Computed values

a free-standing (001) film of 6 cation layers cut from monoclinic (P21/c) ZrO2, 2×1 cell, bare, doped with 2 Sc for Zr and 1 O vacancy per 54 Å² cell, dopants in the middle layers
functional: r2SCAN+rVV10
remark: not checked against measurements; the doped film is only metastable
⟨ECoN⟩ of Sc: 5.55
average bond length d_avg at the Sc site: 2.093 angstrom
average q_Bader(Sc): 2.08 e
smallest scandium–scandium spacing: 3.87 angstrom
minimum distance between Sc and the oxygen vacancy: 2.16 angstrom
average change in bond vectors far from the dopants: 0.16 angstrom